Calculated properties

HfZrSeTe<sub>3</sub> (Cm) was studied in rVV10, where its K<sub>0</sub> equals 29 GPa.